Simulation summary

| Compound | Symmetry | Functional | Result |
|---|---|---|---|
| HgNp2Br8 | C2/m | r2SCAN+rVV10 | energy separation to the next valence band of the same spin 0.10 eV |
| AlTi2V2S8 | Imm2 | r2SCAN meta-GGA | DOS-weighted average of E − E_VBM over occupied S 3p states -3.44 eV |